DFT results

Formula & Space group & Functional & Remark & Bulk modulus B [GPa] \\
\hline
AgGaZn2 & R3m, #160 & GGA-PBEsol & - & 89 \\
CdIn2SiN4 & I-42m & GGA-PBEsol & - & 158 \\
Al2ZnZr3 & P4/mmm, #123 & PET-MAD-S 1.6 (machine-learned potential) & - & 105 \\
CdHg4Se4Te & Imm2, #44 & Stillinger-Weber (force field) & - & 49 \\
CHfInTa & P-3m1, #164 & GGA-PBEsol & - & 164 \\
Be2CdTe5Zn2 & I-4m2, #119 & PET-MAD-S 1.6 (machine-learned potential) & - & 48 \\
PS2Sc3 & Immm, #71 & HSE06 & - & 105 \\
Be2S4SeZn3 & I-4m2, #119 & GGA-PBEsol & - & 82 \\
RuIrGe2 & Pmc21 & GGA-PBEsol & - & 213 \\
CaRu2Sb2 & I4/mmm, #139 & HSE06 & - & 106 \\
RuW4 & I4/m, #87 & PET-OMAD-S (machine-learned potential) & - & 301 \\
RbLuO2 & P63/mmc & MACE-MPA-0 (machine-learned potential) & - & 83 \\
Ga2Rh2Sn & P-3m1, #164 & vdW-DF & - & 97 \\
C2P2Ta3Ti & P3m1, #156 & GGA-PBEsol & - & 243 \\
CaLaAuIn & F-43m & vdW-DF-cx & - & 57 \\
AgAl3As2Te2 & P-4m2, #115 & PBEsol+D3(BJ) & - & 65 \\
CaGd2InS & P4/mmm & GGA-PBEsol & not the ground state & 55 \\
AsCdCs & C2/m, #12 & PET-MAD-S 1.6 (machine-learned potential) & doubtful: it relaxed to a cell whose proportions differ from the given one's by over 8% & 19 \\
Ba2SrSnSe3S & Pm & GGA-PBEsol & - & 44 \\
Cl4K2Se & I4/mmm, #139 & SevenNet-l3i5 (machine-learned potential) & - & 10 \\
NbS & P-6m2, #187 & PET-OMAD-S (machine-learned potential) & - & 171 \\
LiHfRhPb & F-43m & LDA & - & 141 \\
Cu2LaSn3 & P6/mmm, #191 & MACE-MPA-0 (machine-learned potential) & - & 66 \\
MgZr3O & Pm-3m & HSE06 & - & 126 \\